| Compound | Symmetry | Functional | Theoretical largest gap near EF [eV] | Theoretical HOMO-LUMO energy gap ΔEHL [eV] |
|---|---|---|---|---|
| Mg6SeSTe4 | C2/m | PBE0 | 1.748 | 1.748 |